First-principles data

formula; system; functional; remark; log10 of the uptake rate on Cu(111) over that on Al2O3 (150 °C); log10 of the uptake rate on Cu(111) over that on Al2O3 (250 °C); log10 of the uptake rate on Cu(111) over that on Al2O3 (350 °C)
bare Cu(111) versus amorphous Al2O3 with 7.2 OH per nm²; initial uptake of pentakis(dimethylamido)tantalum with no inhibitor, precursor at 10 Pa; transition-state theory on rev-vdW-DF2//r2SCAN+rVV10 (no better than guessing on published processes); "this method missed its lab check on sticking probabilities; first steps on ideal surfaces, not a film's selectivity; one patch of a glass that a learned potential made; the slab has a lower form; this approach missed its lab check on selectivity; uptake on Cu(111) may be too high"; -0.9; -1.8; -2.3